First-principles data

## Ta3WB3 (R3m), at 3 GPa
r2SCAN results
unit cell dimension a: 3.203 Å
unit-cell edge length c: 30.13 Å
mass density: 14.13 g/cm3
mean NN distance: 2.224 Å
shortest B–X distance (X in the first shell): 2.197 Å
longest B bond length in the first coordination shell: 2.460 Å